DFT results

[r2SCAN] N_O in low-density a-InGaZnO4 (5.53 g/cm³), charge 0, with N bonded to Zn at 1.89 Å, Ga at 1.92 Å, Zn at 1.97 Å (remark: a learned potential made the glass): Bader charge of that N = -1.17 e
[r2SCAN] nitrogen-on-oxygen substitutional defect in amorphous indium-gallium-zinc oxide (In:Ga:Zn molar ratio of 2:1:1), charge 0, with N bonded to Zn at 1.90 Å, Zn at 1.92 Å, In at 2.10 Å, In at 2.15 Å (remark: a learned potential made the glass): Bader charge of that N = -1.25 e
[r2SCAN] N dopant at the O site of amorphous Ga-Zn-O with cation ratio Ga:Zn = 2:1, charge q = 0, N bound to two Ga atoms at 1.89 and 1.90 Å and one Zn atom at 2.00 Å (remark: a learned potential made the glass): Bader charge of that N = -1.19 e
[r2SCAN] N on O's site in amorphous In-Ga-Zn oxide (In:Ga:Zn = 2:1:2), charge 0, with N bonded to Zn at 2.01 Å, Zn at 2.14 Å, In at 2.16 Å, In at 2.29 Å (remark: a learned potential made the glass): Bader charge of that N = -1.15 e
[r2SCAN] nitrogen-on-oxygen substitutional defect in amorphous indium-gallium-zinc oxide (In:Ga:Zn molar ratio of 4:2:3), defect charge state 0, N forming bonds of 1.90 Å with Zn and of 2.09 and 2.22 Å with In (remark: a learned potential made the glass): Bader charge of that N = -1.13 e
[r2SCAN] nitrogen-on-oxygen substitutional defect in amorphous indium-gallium-zinc oxide (In:Ga:Zn molar ratio of 1:4:1), charge 0, with N bonded to Ga at 1.88 Å, Zn at 1.93 Å, In at 2.12 Å (remark: a learned potential made the glass): Bader charge of that N = -1.11 e
[r2SCAN] N_O in a-Ga2O3, q = 0, N bound to Ga (1.85 Å), Ga (1.91 Å) and Ga (1.93 Å) (remark: a learned potential made the glass): Bader charge of that N = -1.17 e
[r2SCAN] N dopant at the O site of amorphous In-Zn-O with cation ratio In:Zn = 1:3, charge 0, with N bonded to Zn at 1.95 Å, Zn at 1.97 Å, Zn at 1.97 Å, In at 2.25 Å (remark: a learned potential made the glass): Bader charge of that N = -1.24 e
[r2SCAN] N dopant at the O site of amorphous Ga-Zn-O with cation ratio Ga:Zn = 1:5, charge 0, with N bonded to Zn at 1.91 Å, Zn at 1.94 Å, Zn at 1.96 Å, Zn at 2.09 Å (remark: a learned potential made the glass): Bader charge of that N = -1.22 e
[r2SCAN] N dopant at the O site of amorphous In-Zn-O with cation ratio In:Zn = 1:1, charge 0, with N bonded to Zn at 1.90 Å, Zn at 2.03 Å, Zn at 2.06 Å, In at 2.22 Å (remark: a learned potential made the glass): Bader charge of that N = -1.24 e
[r2SCAN] nitrogen-on-oxygen substitutional defect in amorphous indium-gallium-zinc oxide (In:Ga:Zn molar ratio of 1:3:2), charge q = 0, N bound to two Ga atoms at 1.87 and 1.93 Å and one Zn atom at 1.93 Å (remark: a learned potential made the glass): Bader charge of that N = -1.20 e
[r2SCAN] N on O's site in amorphous In-Ga-Zn oxide (In:Ga:Zn = 4:1:1), charge 0, with N bonded to Ga at 2.05 Å, In at 2.15 Å, In at 2.22 Å, In at 2.35 Å (remark: a learned potential made the glass): Bader charge of that N = -1.21 e
[r2SCAN] nitrogen-on-oxygen substitutional defect in amorphous indium-gallium-zinc oxide (In:Ga:Zn molar ratio of 1:2:1), charge q = 0, N bound to two Ga atoms at 1.86 and 1.93 Å and one In atom at 2.20 Å (remark: a learned potential made the glass): Bader charge of that N = -1.19 e
[r2SCAN] N dopant at the O site of amorphous In-Ga-O with cation ratio In:Ga = 2:1, charge q = 0, N bound to two Ga atoms at 1.94 and 1.97 Å and one In atom at 2.30 Å (remark: a learned potential made the glass): Bader charge of that N = -1.17 e
[r2SCAN] N_O in a-In2O3, q = 0, N bound to In (2.09 Å), In (2.16 Å) and In (2.21 Å) (remark: a learned potential made the glass): Bader charge of that N = -1.10 e
[r2SCAN] nitrogen-on-oxygen substitutional defect in amorphous indium-gallium-zinc oxide (In:Ga:Zn molar ratio of 5:1:6), charge 0, with N bonded to Zn at 2.03 Å, Zn at 2.05 Å, In at 2.19 Å, In at 2.19 Å (remark: a learned potential made the glass): Bader charge of that N = -1.21 e